Within r²SCAN with HSE06 band edges, antisite Dy on the Nb sublattice in NbDySr₂O₆ (P2₁/c, monoclinic) (remark: further charges may be stable; 4f levels left out) is found to have a charge-state transition level (0/1-) referenced to the VBM of 1.19 eV, a charge-state transition level (0/1-) under the CBM of 3.68 eV, a charge-state transition level (1-/2-) referenced to the VBM of 1.30 eV and a charge-state transition level (1-/2-) under the CBM of 3.57 eV.